1. MgSn2O3 in P4mm, No. 99: HSE06@PBE calculated direct gap Eg,dir 2.280 eV
2. NaLi3H4 in Pmmm, No. 47, +0.75% biaxial strain parallel to (100): GW (G₀W₀@PBE) calculated direct gap Eg,dir 5.473 eV